With PBEsol at r2SCAN's lattice, we obtain for the C-Si pair (C_Al–Si_Al) in α-Al2O3 [R-3c, #167] (q = +2, point group C3) a ⟨d(C–O)⟩ (defect C, 3 neighbors, 80-site cell, 1 k-point) of 1.303 Å and a ⟨d(Si–O)⟩ (defect Si, 3 neighbors, 80-site cell, 1 k-point) of 1.777 Å.